Computed values

Compound, Symmetry, Theory, Result
tetragonal Ti2MnNiRh2Al2, P-4m2, DFT (r2SCAN), quadrupole coupling size (Mn) 8.66 MHz; highest NQR line (Mn) 2.60 MHz; field gradient Vzz (Ni) -0.53 ×10²¹ V/m²; field gradient's asymmetry (Ni) 0.00; quadrupole coupling size (Ni) 2.07 MHz; highest NQR line (Ni) 1.04 MHz
La4Zn2Ga, R-3m, DFT (r2SCAN), quadrupole coupling size (Ga) 8.02 MHz; highest NQR line (Ga) 4.01 MHz